Simulation summary

Formula; System; Functional; Remark; Free energy of the H-transfer transition state TS3 relative to the isolated reactants at 25 °C [kJ/mol]; G_rel of the 4th TS (Ge–O bond-breaking step, 25 °C, separated reactants as reference) [kJ/mol]
acid hydrolysis of the Ge–O bond in Ge(OH)3-OSiH3 (a cluster model of SiGe oxide) with aqueous H3O⁺; 4 further explicit waters, etchant at 1 mol/L, associative path; PBE0-D3(BJ)/SMD//B3LYP-D4; "this method missed its lab check; in ωB97M-V/SMD it lies below a neighboring minimum, so is no barrier from that side; probably too high, as the hydronium must stay beside the bond"; 48.2; 51.7